DFT results

## β-Al₂Te₃
r2SCAN+D4 results
V/N: 34 A^3/atom

## Zr2N2Po (P21/m)
r²SCAN results
V/N: 19 A^3/atom

## Nb₅WSb₂ (P4₂/nnm)
r²SCAN results
V/N: 18 A^3/atom

## MgGa2SiN4 (I-42m)
r²SCAN results
V/N: 11 A^3/atom

## LiSr₈Co₁₄RuO₃₂ (Pm)
HSEsol results
V/N: 11 A^3/atom

## Fe8SnSe18 (Pnnm)
r2SCAN+rVV10 results
V/N: 17 A^3/atom

## Ta3Ru (Pm-3n)
r²SCAN results
V/N: 17 A^3/atom

## LiCa₂IBr₂ClF (P-1)
r2SCAN+rVV10 results
V/N: 30 A^3/atom

## CsZr₆GaSi₉Te₂ (P-4m2)
r2SCAN+rVV10 results
V/N: 20 A^3/atom

## Ba₃AlN₃ (P2₁/c)
r2SCANh results
V/N: 20 A^3/atom

## Mg₁₁Zn₄TiS₁₆ (I4/mmm)
r²SCAN results
V/N: 17 A^3/atom

## Ni₄GaSi₇ (P-43m)
r²SCAN results
V/N: 13 A^3/atom